First-principles data

Compound	Space group	System	Functional	Result
In5As4Sb	R3m	at 1 GPa	r2SCAN0	average volume per atom 28.7 Å³/atom
vanadium diboride (VB2)	R-3m	same cell size and shape as WB2	r2SCAN+rVV10	DOS within ~0.2 eV of E_F 0.531 states/eV per atom; Fermi velocity averaged over the Fermi surface 4.073 10⁵ m/s